Computed values

Crystal, Functional, Remark, Minimum Mo distance at the step's foot [Å], net Bader charge at the bottom of the step [e], Unsigned Hirshfeld atomic spin moment at the foot of the step [μ_B]
stepped Mo(110) surface with a single Zn adatom at a close-packed step, r2SCAN+rVV10, the slab's magnetism may be an artefact, 2.57, -0.16, 0.00